crystal; symmetry; functional; lowest optical-branch frequency at the BZ center (negative for an imaginary mode) [cm-1]
PZT 50/50 (Pb₂ZrTiO₆); Amm2, orthorhombic; SevenNet-l3i5 (machine-learned potential); 21.27